{"formula": "ClSTl3", "sg": "C2/m", "case": "neutral point defect Vac_Cl, supercell size: 30 atoms", "xc": "r2SCAN+rVV10", "calculated largest energy gap near the Fermi level [eV]": 0.376, "calculated electronic gap between occupied and empty levels [eV]": 0.000}
{"formula": "orthorhombic BeN2Si", "case": "point defect Na_Si, on 1 of 8 sublattice sites", "xc": "DSH", "calculated largest energy gap near the Fermi level [eV]": 3.786, "calculated electronic gap between occupied and empty levels [eV]": 1.357, "net magnetic moment of the simulation cell (spin only) [Bohr magnetons]": 3, "largest local magnetic moment (spin contribution) [Bohr magnetons]": 0.583}